First-principles data

HfO2 in Pca21, Mg on Hf's site next to Sc on Hf's site, charge 0, spin 1/2, about C1 symmetry, nucleus: Hf with 7 O at 2.07 to 2.23 Å, 2.12 Å from the atom with the most spin by r2SCAN on HSE06 geometries (remark: a lower, rearranged state exists; the electron may be partly the host's own; the isotropic part lacks core polarization) => isotropic ¹⁷⁷Hf hyperfine coupling a -19.4 MHz, axial ¹⁷⁷Hf hyperfine coupling b (A∥ = a + 2b) -0.65 MHz